single Cu adatom on the Ta(110) surface alloy with 25 at.% Zn in the outermost layer by GGA-PBEsol (remark: not checked against measurements; the added element's arrangement is assumed) → surface migration energy by the hopping mechanism, easiest direction 0.492 eV, activation barrier for atomic exchange between the adatom and the surface layer 0.835 eV
a single Cu adatom on Cu(100) with Ge in a quarter of its top layer by RPBE (remark: not checked against measurements; the added element's arrangement is assumed) → surface migration energy by the hopping mechanism, easiest direction 0.521 eV, activation barrier for atomic exchange between the adatom and the surface layer 0.264 eV
isolated Co adatom on Mo(100) by r²SCAN+rVV10 (remark: this method missed its lab check on barriers; functionals disagree on its spin; the slab's magnetism may be an artefact) → surface migration energy by the hopping mechanism, easiest direction 0.938 eV, E_a for hopping along the second-fastest diffusion direction 1.052 eV, activation barrier for atomic exchange between the adatom and the surface layer 1.211 eV
Ru self-adatom on Ru(0001) with 25 at.% Au in the outermost layer by r²SCAN+rVV10 (remark: not checked against measurements; the slab's magnetism may be an artefact; the added element's arrangement is assumed) → surface migration energy by the hopping mechanism, easiest direction 1.392 eV
single fluorine adatom on a bare TiN(100) surface by RPBE (remark: the same calculation in r2SCAN+rVV10 missed its lab check on barriers; the program warned about an electronic state) → surface migration energy by the hopping mechanism, easiest direction 0.926 eV
adsorbed Mo monomer on compressively strained W(110) (3%, biaxial) by RPBE (remark: not checked against measurements) → surface migration energy by the hopping mechanism, easiest direction 0.753 eV
single copper adatom on a bare MgO(100) surface by GGA-PBEsol (remark: the same calculation in r2SCAN+rVV10 missed its lab check on barriers) → surface migration energy by the hopping mechanism, easiest direction 0.528 eV
Pt/θ-TaN(0001) (single adatom, clean Ta-terminated surface) by rev-vdW-DF2 (remark: the same calculation in r2SCAN+rVV10 missed its lab check on barriers) → surface migration energy by the hopping mechanism, easiest direction 0.552 eV
adsorbed Cu monomer on compressively strained Ti(0001) (1.5%, biaxial) by GGA-PBEsol (remark: not checked against measurements; the program warned about an electronic state) → surface migration energy by the hopping mechanism, easiest direction 0.029 eV
a single Co adatom on Si(100)-(2×1), with one H on each dimer atom by HSE06//r²SCAN+rVV10 (remark: the same calculation in r2SCAN+rVV10 missed its lab check on barriers; it lies within the top layers, so is no ordinary adatom) → surface migration energy by the hopping mechanism, easiest direction 1.385 eV
single iridium adatom on a bare AlN(10-10) surface by HSE06//r²SCAN+rVV10 (remark: the same calculation in r2SCAN+rVV10 missed its lab check on barriers; assumes that the spin changes freely along the path) → surface migration energy by the hopping mechanism, easiest direction 0.254 eV, E_a for hopping along the second-fastest diffusion direction 1.582 eV
single Mg adatom on bare α-quartz SiO2(0001), closed by siloxane bridges by HSE06//r²SCAN+rVV10 (remark: the same calculation in r2SCAN+rVV10 missed its lab check on barriers) → surface migration energy by the hopping mechanism, easiest direction 0.003 eV
a single Co adatom on bare GaAs(110) by rev-vdW-DF2 (remark: the same calculation in r2SCAN+rVV10 missed its lab check on barriers; it lies within the top layers, so is no ordinary adatom; assumes that the spin changes freely along the path) → surface migration energy by the hopping mechanism, easiest direction 0.609 eV, E_a for hopping along the second-fastest diffusion direction 1.730 eV
single Co adatom on Co(0001) at −1.5% biaxial strain by r²SCAN+rVV10 (remark: not checked against measurements) → surface migration energy by the hopping mechanism, easiest direction 0.062 eV
a single C adatom on Ir(111) by GGA-PBEsol (remark: the same calculation in r2SCAN+rVV10 missed its lab check on barriers) → surface migration energy by the hopping mechanism, easiest direction 0.793 eV
a single Au adatom on Au(111) by r²SCAN+rVV10 (remark: this method missed its lab check on barriers) → surface migration energy by the hopping mechanism, easiest direction 0.131 eV